Relaxed structures from a DFT study of the gas-phase abstraction VCl4 + SiCl3 → VCl3 + SiCl4

They can include metastable forms and fragments. Learned potentials proposed many of the starting structures.

The products' complex (7 Cl, 1 Si and 1 V atoms, triplet), relaxed in ωB97X-D3(BJ):
9
pbc="F F F"
V 0.813 -0.271 -1.721
Cl -0.005 -2.209 -1.137
Cl 0.162 0.582 -3.615
Cl -0.54 1.213 -0.301
Cl 2.835 0.201 -1.07
Cl 0.961 -0.607 2.026
Si -0.759 0.287 1.556
Cl -1.174 1.79 2.821
Cl -2.293 -0.987 1.441

The reactants' complex (7 Cl, 1 Si and 1 V atoms, triplet), relaxed in ωB97X-D3(BJ):
9
pbc="F F F"
V 0.059 -0.97 1.653
Cl 0.832 -2.731 0.764
Cl -1.974 -0.659 1.149
Cl 0.249 -1.231 3.748
Cl 1.127 0.753 1.036
Cl -0.183 -0.715 -2.18
Si -0.254 1.289 -2.559
Cl -1.478 2.195 -1.205
Cl 1.622 2.071 -2.407
